First-principles data

crystal, case, theory, remark, isotropic 115In hyperfine parameter at the most spin-polarized atom in charge state +3 [MHz]
In replacing P near the interface of Al2O3 on In-terminated InP(001), "7.8 Å into the InP from interface 2, the lower cation-terminated (001) face of InP against Al2O3, at a site bonded to 4 In", DFT-HSE06, one site in one model; this method missed its lab check, -411.0